Computed values

## GaInNSb (R3m, rhombohedral)
PBEsol results
density of states within about 0.2 eV of the Fermi level: 0.212 states/eV per atom

## (100)-oriented WHf3O8 surface (Cmmm, orthorhombic), 10.2 Å thick film
PBE results
density of states within about 0.2 eV of the Fermi level: 0.658 states/eV per atom

## SnNbS4 (P2/m, monoclinic), 2D slab, 2 ML
LDA results
density of states within about 0.2 eV of the Fermi level: 0.421 states/eV per atom

## Nb, thin (110)-oriented layer, ≈12 Å thick, Nb → Ag substitution at the outermost Nb sites
PBEsol results
density of states within about 0.2 eV of the Fermi level: 0.976 states/eV per atom

## 4Ha-NbSe2, 2D slab, 3 ML
PBEsol results
density of states within about 0.2 eV of the Fermi level: 0.836 states/eV per atom

## (100)-oriented PbAu2Ca2 surface (P4/mbm, tetragonal), 4.0 Å thick film
revPBE results
remark: doubtful
density of states within about 0.2 eV of the Fermi level: 0.575 states/eV per atom

## Ta3CN2 (Amm2), (010) surface, 18.5 Å film
LDA results
density of states within about 0.2 eV of the Fermi level: 0.353 states/eV per atom

## (100)-oriented MoTiN surface (I-4m2, tetragonal), 6.4 Å thick film
PBE results
density of states within about 0.2 eV of the Fermi level: 0.879 states/eV per atom

## (110)-oriented TiGeSi surface (Fdd2, orthorhombic), 8.5 Å thick film
LDA results
density of states within about 0.2 eV of the Fermi level: 0.518 states/eV per atom

## (001)-oriented NbTiN2 surface (I41/amd, tetragonal), 8.6 Å thick film
PBE results
density of states within about 0.2 eV of the Fermi level: 0.486 states/eV per atom

## (100)-oriented ordered PdGe0.5Si0.5 surface (Pmn21, orthorhombic), 3.5 Å thick film
PBE results
density of states within about 0.2 eV of the Fermi level: 0.465 states/eV per atom

## HfC, thin (001)-oriented layer, ≈12 Å thick, Hf → Ti substitution at the outermost Hf sites
PBE results
density of states within about 0.2 eV of the Fermi level: 0.178 states/eV per atom

## (11-20)-oriented IrRu surface (P-6m2, hexagonal), 6.8 Å thick film
PBEsol results
density of states within about 0.2 eV of the Fermi level: 1.409 states/eV per atom

## MoB4 (Immm, orthorhombic)
PBE results
density of states within about 0.2 eV of the Fermi level: 0.081 states/eV per atom

## MoIr (P-6m2)
PBE results
density of states within about 0.2 eV of the Fermi level: 0.763 states/eV per atom
mean Fermi velocity: 5.873 10⁵ m/s

## (101)-oriented Cu3Ba2LuO6 surface (P4/mmm, tetragonal), 10.9 Å thick film
r2SCAN results
density of states within about 0.2 eV of the Fermi level: 0.320 states/eV per atom